Simulation summary

| crystal | symmetry | system | method | remark | ¹⁷O isotropic hyperfine coupling constant [MHz] | uniaxial hyperfine constant b of the oxygen-17 nucleus (A∥ = a + 2b) [MHz] |
|---|---|---|---|---|---|---|
| monoclinic HfO2 | - | complex of tin on the hafnium site and the oxygen self-interstitial (Sn_Hf–O_i), charge +1, spin 1/2, about C1 symmetry, nucleus: O with 1 O at 1.37 Å, 2 Hf at 2.16 to 2.26 Å and 1 Sn at 2.40 Å, 1.37 Å from the atom with the most spin | r2SCAN on HSE06 geometries | in a test radical the isotropic part was over 25% off the all-electron value | -24.1 | -29.8 |
| monoclinic ZrO2 | P21/c | complex of chlorine on the oxygen site and niobium on the zirconium site (ClO–NbZr), charge 0, spin 1, on the O site with 3 Zr at a mean 2.09 Å, about C1 symmetry, nucleus: O with 3 Zr at 2.14 to 2.22 Å and 1 Nb at 2.18 Å, 2.18 Å from the atom with the most spin | r2SCAN on HSE06 geometries | in a test radical the isotropic part was over 25% off the all-electron value | -3.06 | 2.04 |
| corundum (Al2O3) | - | complex of fluorine on the oxygen site and germanium on the aluminum site (FO–GeAl), charge +1, spin 1/2, about C1 symmetry, nucleus: O with 3 Al at 1.86 to 1.96 Å and 1 Ge at 1.91 Å, 1.91 Å from the atom with the most spin | r2SCAN on HSE06 geometries | this charge is never the stable one; in a test radical the isotropic part was over 25% off the all-electron value | -108 | -20.1 |